DFT results

## LaYIr2Zn [Pmmn, orthorhombic], 6 GPa
r2SCAN meta-GGA results
lattice parameter along the a axis: 5.816 Å
unit-cell edge length b: 8.306 Å
c-axis lattice parameter: 8.301 Å
mass density: 11.22 g/cm3
average nearest-neighbor distance ⟨dNN⟩: 2.692 Å
min. Ir–1NN distance: 2.519 Å

## BaSrCa2Bi2O [I4mm, tetragonal]
r2SCAN meta-GGA results
lattice parameter along the a axis: 4.899 Å
c-axis lattice parameter: 17.69 Å
mass density: 5.779 g/cm3
average nearest-neighbor distance ⟨dNN⟩: 2.840 Å

## CsRbNaAs [P6_3mc, hexagonal], 4 GPa
HSE06 hybrid DFT results
lattice parameter along the a axis: 5.184 Å
c-axis lattice parameter: 10.94 Å
mass density: 4.126 g/cm3
average nearest-neighbor distance ⟨dNN⟩: 3.241 Å
min. Rb–1NN distance: 3.465 Å
longest Rb–X distance (X = first-shell neighbor): 3.694 Å

## Zr2TiRh3 [Immm, orthorhombic], uniaxial [001] strain of +4.5%
r2SCAN meta-GGA results
lattice parameter along the a axis: 3.170 Å
unit-cell edge length b: 4.251 Å
c-axis lattice parameter: 15.41 Å
mass density: 8.616 g/cm3
average nearest-neighbor distance ⟨dNN⟩: 2.668 Å
min. Ti–1NN distance: 2.647 Å